Cr₃PtSe₈, isolated sheet; DFT-PBE (remark: doubtful: the cell and its end members may not have kept one structure); energy of mixing from CrSe2 and PtSe2 as such sheets: 31.58 meV/atom